First-principles data

Formula & Symmetry & Case & Method & Isotropic ¹⁴N hyperfine coupling a [MHz] & Axial ¹⁴N hyperfine coupling b (A∥ = a + 2b) [MHz] & Quadrupole coupling eQVzz/h of ¹⁴N [MHz] & Net spin on the atom (in its Voronoi cell) [electrons] \\
\hline
wurtzite AlN & #186 & Mn_{Al} defect, charge +1, spin 3/2, about Cs symmetry, nucleus: N with 1 Mn at 1.87 Å and 3 Al at 1.93 to 1.95 Å, 1.87 Å from the atom with the most spin, mean of 2 alike & DD-PBE0 on HSE06 geometries & -3.21 & -2.48 & 2.20 & -0.077 \\